Computed values

InGa4AsSb4 (Cm) by r²SCAN => unit-cell edge length a 14.33 Å, cell length b 4.333 Å, unit cell dimension c 10.62 Å
Hf<sub>2</sub>SiGeO<sub>8</sub> (I-4m2) by OFR2 => atomic volume 11.1 Å3/atom
CsY<sub>2</sub>F<sub>7</sub> (Cmmm), chlorine at the fluorine position (site 2 of 3), 1 in 21 by PBEsol => calculated largest energy gap near the Fermi level 6.400 eV, calculated ε(lowest unoccupied) − ε(highest occupied) 6.400 eV
MoPt<sub>2</sub>(100) slab (Immm), 9.6 Å film by HSE06 => work function Φ 4.62 eV
CuAl2-type iron digermanide, sodium at the germanium position, 1 in 16 by r²SCAN => DOS within ~0.4 eV of E<sub>F</sub> 0.422 states/eV per atom, electron spin polarization in an energy window around E<sub>F</sub> -13.28 %, total magnetization of the cell 14.13 μ_B, maximum spin magnetic moment on a single atom 2.214 μ_B
Mn<sub>3</sub>Co<sub>5</sub>Ni<sub>2</sub>(110) slab (P4/mmm), 6.9 Å film by r²SCAN (remark: not the ground state) => DOS within ~0.2 eV of E<sub>F</sub> 0.630 states/eV per atom, electron spin polarization in an energy window around E<sub>F</sub> -52.79 %, maximum spin magnetic moment on a single atom 4.075 μ_B
RbTlS (R3m), neutral hydrogen interstitial, 36-atom cell by EV93 => total magnetization of the cell 1 μ_B, maximum spin magnetic moment on a single atom 0.112 μ_B
SrAu<sub>2</sub>Al<sub>2</sub>, (100)-oriented film, about 9 Å thick (on the ordered crystal's own axes), with In for the outermost Al by r²SCAN => DOS within ~0.2 eV of E<sub>F</sub> 0.547 states/eV per atom
Cs<sub>2</sub>CdNiF<sub>6</sub> (Fm-3m), zinc at the cadmium position, 1 in 4 by evGW@r2SCAN (remark: not the ground state) => calculated largest energy gap near the Fermi level 7.241 eV, calculated ε(lowest unoccupied) − ε(highest occupied) 7.241 eV
Ba<sub>3</sub>MgO (Pm-3m), nitrogen at the oxygen position, 1 in 8 by r2SCAN+SOC => DOS within ~0.4 eV of E<sub>F</sub> 0.860 states/eV per atom
Ta<sub>3</sub>WIr<sub>4</sub> (Pmmm), gold at the iridium position (next to 4 Ir, 6 Ta and 2 W), 1 in 16 by LDA => DOS within ~0.4 eV of E<sub>F</sub> 0.637 states/eV per atom
Nb<sub>12</sub>Al<sub>3</sub>Sn (Pmmm), neutral niobium vacancy defect (site 5 of 5), 32-atom cell, from the pure elements by PBEsol => formation energy E<sub>f</sub> 2.31 eV